DFT (r2SCAN) gives AgPt₆Mg₅ (Immm) an intensity reflection coefficient at 450 nm of 55 %, an intensity reflection coefficient at 550 nm of 60 %, an intensity reflection coefficient at 633 nm of 60 % and an intensity reflection coefficient at 650 nm of 60 %.

DFT (r2SCAN) predicts that SnNi₅Y₁₂ (Immm) has a real part of the dielectric function at 633 nm of 0.15 and an imaginary part of the dielectric function at 633 nm of 17.

DFT (r2SCAN) predicts that Ni₄NbGe₂ (P4₂/mnm) has an intensity reflection coefficient at 450 nm of 49 %, an intensity reflection coefficient at 550 nm of 52 %, an intensity reflection coefficient at 633 nm of 56 % and an intensity reflection coefficient at 650 nm of 56 %.

DFT (r2SCAN) gives Sn₂Ga₄PtSr₂ (I4/mmm) a wavelength of the dip in R(λ) of 570 nm and a reflectivity at the dip of 56 %.

DFT (r2SCAN) gives Al₅PdCa (P4/mmm) a Pd–Al nearest-neighbor distance of 2.57 Å, a nearest-neighbour Al–Al distance of 2.76 Å and a Ca–Al nearest-neighbor distance of 2.98 Å.

r2SCAN shifted to the HSE06 gap predicts that langasite-type Ga₂Ba₃Ge₄O₁₄ has a threshold energy for direct absorption of 1 per micrometer of 4.83 eV, a theoretical absorption onset relative to the band gap of 0.55 eV, a threshold energy for direct absorption of 10 per micrometer of 5.95 eV, an α_dir(589 nm) of 0.00 per μm and an ideal solar conversion efficiency of a 0.5 micron thick PV cell without phonon-assisted absorption of 0.0 %.

DFT (r2SCAN) predicts that CuPd₆Ba₂Sb (C2/m) has an interband part of Im ε(ω) at a photon energy of 0.5 eV of 36, an interband part of Im ε(ω) at a photon energy of 0.75 eV of 23, an interband part of Im ε(ω) at a photon energy of 1 eV of 26, an interband part of Im ε(ω) at a photon energy of 1.25 eV of 23, an interband part of Im ε(ω) at a photon energy of 1.5 eV of 21 and an interband part of Im ε(ω) at a photon energy of 2 eV of 19.

DFT (r2SCAN) gives RuMo₄V₅ (P4/mmm) a free-carrier plasma frequency of 5.84 eV, a root-mean-square Fermi velocity of 5.80 ×10⁵ m/s, a ρλ of 9.13 ×10⁻¹⁶ Ω m², a ħω_p,min of 4.92 eV, a maximum Drude plasma frequency of 6.25 eV and a resistivity × MFP along the best axis of 8.09 ×10⁻¹⁶ Ω m².

DFT (r2SCAN) predicts that PtY₆As₂S₃ (C2/m) has a ρλ figure of merit along the worst transport axis of 45.7 ×10⁻¹⁶ Ω m².

DFT (r2SCAN) predicts that Zn₂Au₈Y (C2/m) has a ρλ figure of merit along the worst transport axis of 21.8 ×10⁻¹⁶ Ω m².

r2SCAN+U+rVV10 predicts that VFr₂Br₆ (I4/mmm) has an absolute difference between majority- and minority-spin VBM energies of 0.01 eV and an absolute difference between majority- and minority-spin CBM energies of 0.95 eV.

DFT (r2SCAN) predicts that lutetium molybdate (P4̄2₁m) has an electron band mass of 2.00 m_e.

r2SCAN+U+rVV10 gives molybdenum trichloride (P3̄1c) a mean atoms-in-molecules (AIM) basin volume for Mo of 13.9 Å3 and a mean atoms-in-molecules (AIM) basin volume for Cl of 27.7 Å3.

hybrid DFT (HSE06) gives Al₅Fe₆Nb (Immm) a theoretical band gap Eg of 0.00 eV.

DFT (r2SCAN) gives Al₃Au₄ScLa₂ (P4̄m2) a La-5d N(EF) per eV per La atom of 1.07, a La-4f N(EF) per eV per La atom of 0.11, a Sc-3d N(EF) per eV per Sc atom of 0.95, an Au-5d N(EF) per eV per Au atom of 0.080 and an Al-3p N(EF) per eV per Al atom of 0.48.

hybrid DFT (HSE06) predicts that U₂MnRb₂S₆ (C2/m) has a theoretical minimum direct band gap of 2.11 eV.

DFT (r2SCAN) predicts that FeZn₄Se₅ (Cm) has an electron effective mass along a direction 3° from [100] of 4.8 m_e, a conduction-band effective mass at 3° from the normal to the (001) plane of 19 m_e and an electron m* (∥ b) of 20 m_e.

DFT (r2SCAN) predicts that Ga₃Cu₁₂Mn (P4/mmm) has an electron occupation of the 3d subshell per manganese atom of 5.5, a mean energy of the filled manganese 3d states measured from the Fermi level of -3.39 eV, an electron occupation of the 3d subshell per copper atom of 9.7, a mean energy of the filled copper 3d states measured from the Fermi level of -3.36 eV, an electron occupation of the 4s subshell per gallium atom of 1.4 and a mean energy of the filled gallium 4s states measured from the Fermi level of -7.19 eV.

DFT (r2SCAN) predicts that Sr2Ni2GeN (Immm) has an electron occupation of the 3d subshell per nickel atom of 8.8, a mean energy of the filled nickel 3d states measured from the Fermi level of -2.20 eV, an electron occupation of the 4s subshell per germanium atom of 1.6, a mean energy of the filled germanium 4s states measured from the Fermi level of -9.10 eV, an electron occupation of the 4p subshell per germanium atom of 3.7 and a mean energy of the filled germanium 4p states measured from the Fermi level of -2.90 eV.

DFT (r2SCAN) predicts that BaCuO2Br (Cmcm) has a formation energy of -1.81 eV atom⁻¹.

r2SCAN shifted to the HSE06 gap predicts that PrNHCl (P63mc) (remark: 4f levels left out) has a threshold energy for direct absorption of 1 per micrometer of 4.95 eV, a theoretical absorption onset relative to the band gap of 0.09 eV, a threshold energy for direct absorption of 10 per micrometer of 5.15 eV, an α_dir(589 nm) of 0.00 per μm and an ideal solar conversion efficiency of a 0.5 micron thick PV cell without phonon-assisted absorption of 0.0 %.

DFT (r2SCAN) predicts that Zn₅AgTi₄ (P4/mmm) has an average partial charge on titanium by Bader partitioning of 1.01 e, an average partial charge on silver by Bader partitioning of -0.25 e and an average partial charge on zinc by Bader partitioning of -0.76 e.

DFT (r2SCAN) predicts that Pd2PtAl (Fmmm) has a stiffness coefficient c44 of 70.7 GPa, a stiffness coefficient c55 of 62.6 GPa and a stiffness coefficient c66 of 92.5 GPa.

DFT (r2SCAN) predicts that Ir₂SrBa₃O₉ (C2/c) has an average partial charge on barium by Bader partitioning of 1.62 e, an average partial charge on strontium by Bader partitioning of 1.57 e, an average partial charge on iridium by Bader partitioning of 1.93 e and an average partial charge on oxygen by Bader partitioning of -1.14 e.